Simulation summary

* thallium gallium selenide (TlGaSe2) (I4/mcm, #140): r2SCAN energy of the cheapest swap of two unlike atoms 2.06 eV
* niobium nickel sulfide (Nb2NiS5) (Cmcm, #63), scheme: MBD-FI, parts: layers: HSE06+MBD-FI (on r2SCAN+rVV10's structures) exfoliation energy in HSE06+MBD-FI 17.6 meV/Å²
* CsCl-type PdBe, neutral Pd vacancy: LDA change of the net moment by a vacancy 0.00 μB
* Sc2TeSe2 (Fddd, #70): HSE06 calculated band gap 0.84 eV